Simulation summary

When rhombohedral CdInAsS (R3m, No. 160) is calculated with PBEsol, the bulk modulus is 58 GPa.
When SrCaPt2Ge6 (Amm2) is calculated with PET-OMat-S (machine-learned potential), the bulk modulus is 77 GPa.